Calculated properties

Compound; Symmetry; Case; Method; Sn–Ge nearest-neighbour bond length for charge +4 [angstrom]; Displacement of Sn from the lattice site in charge state +4 [angstrom]; Sn–Ge nearest-neighbour bond length for charge +2 [angstrom]; Displacement of Sn from the lattice site in charge state +2 [angstrom]
α-GeSe; Pnma; Sn on Se's site; r2SCAN+rVV10; 2.68; 1.86; 2.66; 0.88